Calculated properties

Formula; Symmetry; Case; Method; Result
Ge2S3Te; -; sheet, +1.6% biaxial strain in its plane; HSE12s; calculated band-gap energy 0.0 eV
Mg₂AgAlS₄; Aem2; -; DFT-r2SCAN; relative energy vs. I4̄2m ordering 29.41 meV per atom